Cd1 Mg2 O3 (space group P$\bar{6}$m2)
functional: HSE06
calculated band gap E$_g$: 2.40 eV

ordered Ga$_{0.5}$Al$_{0.5}$P$_{0.25}$Sb$_{0.75}$ (space group Pmm2)
functional: r2SCAN+D3(BJ)-ATM
calculated band gap E$_g$: 0.49 eV

O3 Sr1 Zr1 (space group Pnma)
functional: evGW0@r2SCAN
calculated band gap E$_g$: 5.66 eV

Ca1 Cl1 P1 Sr1 (space group P3m1)
functional: TPSSh
calculated band gap E$_g$: 2.65 eV

Cu2 In4 P1 Sb1 Te4 (space group C222)
functional: N12-SX
calculated band gap E$_g$: 0.73 eV

In1 Mg1 Zn1 (space group P$\bar{6}$2m), same cell size and shape as MgZnAl
functional: HSE06
calculated band gap E$_g$: 0.00 eV

O3 Sc1 Y1 (space group P2$_1$/m)
functional: HSE06
calculated band gap E$_g$: 4.86 eV
expt.: O3 Sc1 Y1 (amorphous): band gap 6.0 eV (film)

Ag4 Ru1 (space group R$\bar{3}$m)
functional: r2SCAN+rVV10
calculated band gap E$_g$: 0.00 eV